Simulation summary

Compound & Space group & System & Theory & E$_{vac}$ − E$_F$ [eV] \\
\hline
DyRh2Ge2 & I4/mmm & (101) surface, ending in half a plane of Dy over Rh & r2SCAN & 3.64 \\
BiCaO$_3$ & R3 & (10$\bar{1}$7) face, top layer CaO, then O & r2SCAN & 5.27 \\
Ca$_2$Ga$_3$Rh$_2$Sn & Cm & (001) face, top layer Ga, then CaRh & r2SCAN & 4.17 \\
fluorite-type PtAl2 & Fm-3m & (110) surface, ending in half a plane of PtAl2 over PtAl2 & r2SCAN & 4.38 \\
stannite-type CFTSe & - & (110) face, top layer half a plane of Se, then 2 Cu & r2SCAN & 5.29 \\
Fe$_2$GeMn & P4/mmm & (100) face, top layer FeGe, then FeMn & r2SCAN & 4.58 \\
BaPt$_2$Sb$_2$ & C2/m & (001) face, top layer Sb, then 2 Pt & r2SCAN & 4.51 \\
Cu$_2$NiZn$_5$ & I4/mmm & (001) face, top layer 2 Zn, then 2 Cu & r2SCAN & 4.15 \\
Mn$_2$S$_4$Zn & Fd$\bar{3}$m & (100) face, top layer Mn$_2$S$_2$, then 2 S & r2SCAN & 5.60 \\
Au$_2$O$_4$Sr & I4$_1$/a & (121) face, top layer O, then O and Sr & r2SCAN & 5.45 \\
Nb2P5 & Pnma & (101) surface, ending in half a plane of P over P, 2 P, Nb, half a plane of P and Nb & r2SCAN & 5.28 \\
Sc6InS3 & P21/m & (10-2) surface, ending in ScIn over Sc4S & r2SCAN & 3.61 \\
CuHfRhSn & F$\bar{4}$3m & (100) face, top layer RhCu, then HfSn & r2SCAN & 4.50 \\
AgLa$_2$Mg$_4$Pt & Amm2 & (100) face, top layer Mg, then Mg and LaPt & r2SCAN & 3.43 \\
Ba$_4$Mo$_3$O$_{10}$ & I4/mmm & (103) face, top layer Ba, then O, O, MoO and Ba & r2SCAN & 1.72 \\
blue gold (AuIn$_2$) & - & (110) face, top layer AuIn$_2$, then AuIn$_2$ & r2SCAN & 4.34 \\
ordered W$_{0.25}$Mo$_{0.75}$ & R$\bar{3}$m & (02$\bar{2}$1) face, top layer WMo$_3$, then WMo$_3$ & r2SCAN & 4.63 \\
Ge$_4$Mo$_3$Sc$_2$ & Pnma & (001) face, top layer half a plane of Mo, then 2 Ge, Ge, Mo$_2$Ge, 2 Sc, 2 Sc, Mo$_2$Ge, Ge, 2 Ge, 2 Mo and 2 Ge & r2SCAN & 4.28 \\
α-pentatantalum trisilicide & I4/mcm & (112) face, top layer Si, then 2 Ta & r2SCAN & 4.44 \\
Co$_4$HfSc$_3$ & Pmmm & (011) face, top layer half a plane of ScCo, then ScCo and HfCo & r2SCAN & 3.23 \\
Sc4IrZnGa2 & R-3m & (10-11) surface, ending in Sc over Ga, Sc and Ir & r2SCAN & 3.34 \\
Al$_3$Dy & R$\bar{3}$m & (0001) face, top layer Dy, then 3 Al & r2SCAN & 4.01 \\
titanium(III) sulfide & C2/m & (131) face, top layer Ti$_2$S$_3$, then Ti$_2$S$_3$ & r2SCAN & 4.50 \\
C$_4$NTi$_5$ & R$\bar{3}$m & (10$\bar{1}$1) face, top layer N, then Ti & r2SCAN & 4.27 \\
Ga$_2$Rh$_3$Sc & P$\bar{3}$m1 & (0001) face, top layer Ga, then Rh & r2SCAN & 4.99 \\
Ni3Ga & Pm-3m & (100) surface, ending in 2 Ni over NiGa & r2SCAN & 4.79 \\
Fe$_2$Ge$_2$Ho & I4/mmm & (001) face, top layer Ge, then 2 Fe & r2SCAN & 4.60 \\
Ge$_2$LaPd$_2$ & I4/mmm & (103) face, top layer Pd, then Ge & r2SCAN & 3.86 \\
Co$_7$Ni$_3$ & Amm2 & (100) face, top layer Co$_4$Ni, then Co$_3$Ni$_2$ & r2SCAN & 4.52 \\
SeZr$_3$ & P4$_2$/n & (001) face, top layer Se (out of ZrSe), then Zr (out of ZrSe) and Zr & r2SCAN & 3.49 \\
FeV$_3$ & Pm$\bar{3}$n & (110) face, top layer V, then V and Fe & r2SCAN & 4.21 \\
GeNiSr & Pnma & (001) face, top layer Sr, then Ge & r2SCAN & 2.59 \\